Simulation summary

Compound & Space group & Functional & Bulk modulus B [GPa] \\
\hline
BaSrCd$_4$Ag$_2$Zn$_2$ & No. 38 & HSE & 40 \\
SnSiS$_2$Se$_2$ & No. 5 & DFT-LDA & 23 \\